| formula | space group | case | method | remark | result |
|---|---|---|---|---|---|
| tetragonal TaNbRu2 | #123 | -1.5% biaxial strain in the (100) plane | DFT (PBEsol) | doubtful | mean Fermi speed 3.705 10⁵ m/s; energy difference ΔE with respect to the unstrained lattice 9.833 meV atom⁻¹ |
| face-centered cubic tin | - | - | DFT (PBE) | doubtful | mean Fermi speed 14.37 10⁵ m/s |
| hexagonal TaGe | #194 | - | DFT (PBE) | - | mean Fermi speed 5.105 10⁵ m/s |
| orthorhombic ZrTiSi2 | #65 | - | DFT-LDA | doubtful | mean Fermi speed 3.596 10⁵ m/s |
| cubic La3Mg | #221 | - | DFT (PBEsol) | - | mean Fermi speed 3.730 10⁵ m/s; GH 20.39 GPa; isotropic Young's modulus in the Voigt–Reuss–Hill (VRH) scheme 50.86 GPa; C11 54.05 GPa; C12 23.30 GPa; C44 24.63 GPa |
| hexagonal hafnium nitride | #194 | - | vdW-DF-C09 | doubtful | mean Fermi speed 5.091 10⁵ m/s |
| 4H-Ag | P63/mmc | +1.5% shear strain between [0001] and [11-20] | r2SCAN meta-GGA | - | mean Fermi speed 14.08 10⁵ m/s; energy difference ΔE with respect to the unstrained lattice 0.242 meV atom⁻¹; τ_shear 0.287 GPa |
| KTiPCl | R3m | - | DFT-LDA | - | mean Fermi speed 1.000 10⁵ m/s; maximum spin magnetic moment on a single atom 0.631 μ_B |
| hexagonal germanium telluride | #194 | - | DFT-LDA | - | mean Fermi speed 6.758 10⁵ m/s; total energy with respect to the NaCl-type structure 63.51 meV atom⁻¹ |
| PbSiPAs | R3m | - | DFT-LDA | - | mean Fermi speed 10.05 10⁵ m/s |
| orthorhombic PtNiS2 | #47 | -3% biaxial strain in the (001) plane | DFT (PBEsol) | doubtful | mean Fermi speed 2.991 10⁵ m/s |
| L12-ordered Au3Cu | - | - | DFT (PBE) | - | mean Fermi speed 8.998 10⁵ m/s |